Ca₂CrN₃ (space group #2) | r2SCAN meta-GGA | net magnetization 0.0 μ_B/atom
Cs₂CuP (space group #63) | r2SCAN+rVV10 | net magnetization 0.0 μ_B/atom
KSr₂Ti₂TaN₆ (space group #129) | r2SCAN meta-GGA | net magnetization 0.0 μ_B/atom
BiFeO₄ (space group #30) | r2SCAN+U | net magnetization 0.0 μ_B/atom